First-principles data

Cu2HgSiSTeSe2 (Cm); LDA; mean atomic volume 22.0 Å3/atom